Calculated properties

ωB97X-D3(BJ) run on reaction of Sn(CH3)2F2 with HF to form Sn(CH3)F3 and CH4 in the gas phase finished: Sn–C bond distance (reacting bond, first reactant) = 2.10 Å, Mayer bond order (MBO) of the reactive Sn–C bond in the first reactant = 1.07, Hirshfeld atomic charge on tin in reactant 1 = 0.70 e, length of the hydrogen–fluorine bond that reacts in the second reactant = 0.93 Å, MBO(H–F) for the reacting bond in the second reactant = 0.97